DFT results

r²SCAN run on W2Nb2VCr3C6 (Pm) (remark: doubtful: the cell and its end members may not have kept one structure) finished: enthalpy of mixing ΔH_mix from the R3m end members WNbV2C3 and WNbCr2C3 = 14.77 meV per atom